Calculated properties

Formula; Space group; Functional; Volume [Å³/atom]
Co3Pd; P63/mmc; r2SCAN; 12